{"compound": "tetragonal OSeZr", "space_group": "P4/nmm, tetragonal", "method": "r2SCAN meta-GGA", "mean atomic volume [A^3/atom]": 15.0}